AP-stacked bilayer CdCl2 along the sliding path from AbC AcB to AbC BaC, sites lettered from the bottom, anions in capitals | optB86b-vdW (remark: not checked against measurements) | lattice parameter fixed to that of the isolated monolayer 3.819 Å | change in the electrostatic potential jump, upper minus lower vacuum 13.4 mV | switchable 2D polarisation (half the magnitude of the change in vertical dipole per unit area) 0.059 pC/m | critical shear stress for interlayer sliding 252 MPa | monolayer 2D elastic constant C11 30.9 N/m | monolayer 2D elastic constant C12 10.1 N/m
HfO4Zr (space group #7), O monovacancy adjacent to a La substitutional on Zr, polar orthorhombic phase, Hf and Zr in alternate (001) planes, charge -1, on the O site with 2 Zr at 2.04 to 2.16 Å and 1 Hf at 2.13 Å | r²SCAN (remark: such values missed their lab check, which had only other elements; the frozen core may make Hf's shifts 10 to 20% too large) | Hf 4f binding energy shift relative to defect-free bulk in the initial-state approximation (single atom 2.8 Å from the defect centre) -0.47 eV | Hf 4f binding energy shift relative to defect-free bulk in the initial-state approximation (single atom 3.4 Å from the defect centre) -0.27 eV
Si-H bond cleavage in SiH(SiH3)2-H (Si cluster model) by aqueous HF, 1 further explicit water, etchant at 1 mol/L, direct path with no adduct | DLPNO-CCSD(T)/CBS//B3LYP-D4 plus ωB97M-V/SMD solvation (remark: this method missed its lab check; the change with temperature is unreliable) | log₁₀(k_TST/s⁻¹) per bond (80 °C, [etchant] = 1 M) -12.0
aqueous-phase oxidation of SiH(GeH3)(OH)-GeH3 (a cluster representing SiGe) at the Si-Ge bond by the ClO⁻ ion, 3 further explicit waters, etchant at 1 mol/L, one-step oxidation | PBE0-D3(BJ)/SMD//B3LYP-D4 (remark: this method missed its lab check; the change with temperature is unreliable; only the oxidant's O transfer was searched, and its Cl transfer may be much faster; ωB97M-V's barriers for Ge and SiGe are far above those from measured etch rates) | log₁₀(k_TST/s⁻¹) per bond (80 °C, [etchant] = 1 M) 4.5